Computed values

compound & case & functional & remark & result \\
\hline
gaseous 4-MeOC6H4NH2⁺ & doublet, cation of: 4-methoxyaniline & ωB97X-D3(BJ) & - & bond distance d(N–H) 1.010 Å; bond distance d(N–C) 1.334 Å; C-C bond length (min.) 1.363 Å; d_max(C–C bond) 1.435 Å; minimum bond length d_min(C–H) 1.090 Å; max. C-H bond distance 1.100 Å \\
perovskite (CaTiO3)_8 containing 1 Ti-site Ga and 1 O-site F & relaxed to zero stress, lowest-energy configuration sampled, SG P1 & HSE06 on r2SCAN+rVV10 geometries & not checked against measurements & computed bandgap 4.0 eV \\